First-principles data

crystal & space group & system & observed & theory & remark & surface energy [J/m2] \\
\hline
VReSi4 & C2/m & (100) surface, 7.7 Å film & - & r²SCAN & doubtful: it includes the strain energy of another functional's geometry & 2.50 \\
InGa$_{2}$N$_{3}$ & P-3m1, #164 & (10-10) surface, 8.0 Å film & - & r²SCAN & doubtful: it includes the strain energy of another functional's geometry & 2.51 \\
B4 MgO & - & (11-20) surface, 9.9 Å film & MgO (Fm-3m): mean surface energy = 1 J/m² (298 K, in vacuum) & PET-OMat-S (machine-learned potential) & - & 1.35 \\
MoP & P-6m2, #187 & (11-20) surface, 6.4 Å film & - & PET-OMat-S (machine-learned potential) & - & 2.27 \\
fluorite-type CoSi$_{2}$ & Fm-3m, #225 & (111) surface, 12.3 Å film & - & GGA-PBEsol & - & 1.71 \\
In2NP & P3m1 & (11-20) surface, 5.8 Å film & - & WC & - & 0.67 \\
alpha-quartz GeO$_{2}$ & - & (0001) surface, 5.7 Å film & - & MACE-MPA-0 (machine-learned potential) & - & 1.52 \\
GaAl3 & C2/m & (010) surface, 14.6 Å film & - & GGA-PBE & - & 0.80 \\
CsCl-type AlRu & - & (110) surface, 8.4 Å film & - & AM05 & - & 2.62 \\
ordered ZnS$_{0.5}$Se$_{0.5}$ & R3m, #160 & (11-20) surface, 5.8 Å film & - & LDA & doubtful: it includes the strain energy of another functional's geometry & 0.70 \\
tetragonal Pt$_{2}$Si & - & (101) surface, 9.8 Å film & - & r²SCAN & doubtful: it includes the strain energy of another functional's geometry & 1.39 \\
ordered Cs$_{0.5}$Rb$_{0.5}$ & Pm-3m, #221 & (110) surface, 12.2 Å film & - & LDA & - & 0.20 \\